DFT results

tetragonal MnCrPt6 (space group P4/mmm, #123) | HSE12s (remark: doubtful: it includes the strain energy of another functional's geometry) | energy of mixing from MnPt3 and CrPt3 in the Pm-3m structure: -9.867 meV/atom